Q: What does HSE06 at r2SCAN's lattice give for the P_Si–C_i pair in 4H-SiC (P6_3mc) (4H structure, net charge -1, near-Cs geometry, strictly C1)?
A: The bond length r(C–C) in the defect center is 1.449 angstrom and the smallest bond length r(P–C) at the defect centre is 1.625 angstrom.